According to DFT (r2SCAN), CaS2C2N2 (P-42_1m) has a magnetic moment of 0.0 μ_B/atom.
According to hybrid DFT (HSE06), NbIBrCl3 (P21) has a theoretical minimum direct band gap of 2.43 eV.
According to PBEsol, Reuss's bound at 300 K, Rh3Te4 (C2/m) has a bulk modulus in the Reuss approximation at 300 K calculated with the PBEsol functional of 97 GPa.
At the r2SCAN, of the electrons alone, at long wavelengths level, Al2ScN3 (Cmc2_1) shows an optical index n of 2.241 and a birefringence of 0.061.
At the DFT (r2SCAN) level, TaVO5 (Cmcm) shows a ρ_calc of 4.44 g cm⁻³, a decomposition energy (negative if stable) of -38 meV atom⁻¹ and an energy of cohesion of 6.67 eV/atom.
At the DFT (r2SCAN) level, Lu2CaH4O2 (Imm2) shows a ρ_calc of 6.65 g cm⁻³ and an energy of cohesion of 4.71 eV/atom.
At the a learned potential, quasi-harmonic to first order, on a structure that the potential relaxed and DFT didn't level, Ga4Pt4Dy3 (Immm) shows a mean linear thermal expansivity at 300 K calculated with a machine-learned force field (MLFF) of 11.5 10⁻⁶/K, a mean linear thermal expansion coefficient from 300 to 1000 K predicted by a machine-learning potential of 11.8 10⁻⁶/K, a mean Grüneisen constant at 300 K using a machine-learned force field of 2.07, a thermal pressure coefficient at 300 K from a machine-learning potential of 4.49 MPa/K, an αa(300 K) from a machine-learned interatomic potential of 16.5 10⁻⁶/K and a linear thermal expansion coefficient along the b axis at 300 K from a machine-learned potential of 10.6 10⁻⁶/K.
At the DFT (r2SCAN) level, VCs2OF5 (Cm) shows a ρ_calc of 4.35 g cm⁻³, a decomposition energy (negative if stable) of -51 meV atom⁻¹ and an energy of cohesion of 4.55 eV/atom.